Computed values

r2SCAN+rVV10 run on a shorted capacitor of polar (Pca21) Hf0.5Zr0.5O2 (111) between Ru(0001) electrodes, 6 cation planes thick, ordered alloy, hcp Ru strained to fit the film, abrupt single-domain model, polarization counted from cubic fluorite, polarized from bottom to top, with one added H atom just under cation plane 6 from the bottom (by its place in the cubic fluorite), one per 45 Å², neutral cell (remark: not checked against measurements) finished: distance from the added H to the nearest O (after relaxation) = 0.97 Å, distance from the added H to the nearest Hf (after relaxation) = 2.49 Å